First-principles data

Calculations on Y4BiAs2Te in P2/m with r²SCAN+rVV10 yield a 400–700 nm absorption cross section per volume of a sphere in water in the small-particle limit of 10 μm²/μm³ and a 700–1350 nm absorption cross section per volume of a sphere in water in the small-particle limit of 6.3 μm²/μm³.
With DFT-r2SCAN, we obtain for V5W4Al in P4/mmm a 400–700 nm absorption cross section per volume of a sphere in water in the small-particle limit of 11 μm²/μm³ and a 700–1350 nm absorption cross section per volume of a sphere in water in the small-particle limit of 3.7 μm²/μm³.
With DFT-r2SCAN, we obtain for cubic BiAuPdRh in F-43m, #216 a 400–700 nm absorption cross section per volume of a sphere in water in the small-particle limit of 16 μm²/μm³ and a 700–1350 nm absorption cross section per volume of a sphere in water in the small-particle limit of 5.6 μm²/μm³.
With DFT-r2SCAN, we obtain for tetragonal PtPd$_{3}$Ca$_{2}$Si$_{4}$ in P-4m2, #115 a 400–700 nm absorption cross section per volume of a sphere in water in the small-particle limit of 34 μm²/μm³ and a 700–1350 nm absorption cross section per volume of a sphere in water in the small-particle limit of 4.3 μm²/μm³.
Calculations on tetragonal Hf$_{4}$GeAs in P4/mcc, #124 with DFT-r2SCAN yield a 400–700 nm absorption cross section per volume of a sphere in water in the small-particle limit of 13 μm²/μm³ and a 700–1350 nm absorption cross section per volume of a sphere in water in the small-particle limit of 4.9 μm²/μm³.
Calculations on orthorhombic Bi$_{2}$PtPd$_{8}$ in Immm, #71 with DFT-r2SCAN yield a 400–700 nm absorption cross section per volume of a sphere in water in the small-particle limit of 17 μm²/μm³ and a 700–1350 nm absorption cross section per volume of a sphere in water in the small-particle limit of 3.6 μm²/μm³.
Calculations on tetragonal Al$_{5}$Cu in P4/mmm, #123 with DFT-r2SCAN yield a 400–700 nm absorption cross section per volume of a sphere in water in the small-particle limit of 4.4 μm²/μm³ and a 700–1350 nm absorption cross section per volume of a sphere in water in the small-particle limit of 1.3 μm²/μm³.
With DFT-r2SCAN, we obtain for α-WB in I41/amd a 400–700 nm absorption cross section per volume of a sphere in water in the small-particle limit of 12 μm²/μm³ and a 700–1350 nm absorption cross section per volume of a sphere in water in the small-particle limit of 3.7 μm²/μm³.
Calculations on Ti3Zn in I4/mmm with DFT-r2SCAN yield a 400–700 nm absorption cross section per volume of a sphere in water in the small-particle limit of 13 μm²/μm³ and a 700–1350 nm absorption cross section per volume of a sphere in water in the small-particle limit of 4.3 μm²/μm³.
With DFT-r2SCAN, we obtain for hexagonal GaPdY in P-62m, #189 a 400–700 nm absorption cross section per volume of a sphere in water in the small-particle limit of 17 μm²/μm³ and a 700–1350 nm absorption cross section per volume of a sphere in water in the small-particle limit of 6.7 μm²/μm³.
With DFT-r2SCAN, we obtain for hexagonal Al$_{2}$Pd$_{3}$Sr in P6/mmm, #191 a 400–700 nm absorption cross section per volume of a sphere in water in the small-particle limit of 27 μm²/μm³ and a 700–1350 nm absorption cross section per volume of a sphere in water in the small-particle limit of 4.1 μm²/μm³.
Calculations on monoclinic Al$_{2}$Ag$_{4}$Sr$_{3}$ in C2/m, #12 with DFT-r2SCAN yield a 400–700 nm absorption cross section per volume of a sphere in water in the small-particle limit of 30 μm²/μm³ and a 700–1350 nm absorption cross section per volume of a sphere in water in the small-particle limit of 5.5 μm²/μm³.